Calculated properties

[DFT (LDA)] rhombohedral CdAlAsSe (space group #160), Ga_Al defect, 1 in every 7 substituted (remark: doubtful: it includes the strain energy of another functional's geometry): ΔE_sub = 0.44 eV
[DFT-HSE06] tetragonal Y₂Pt₂Pd₄B (space group #139), Ti_Y defect, 25% Ti substitution: density of states N(E) averaged over approximately E_F ± 0.4 eV = 0.275 states/eV per atom, spin polarisation in the vicinity of the Fermi level = 9.53 %, net magnetic moment of the simulation cell (spin only) = 2.048 μB, maximum local spin moment = 1.381 μB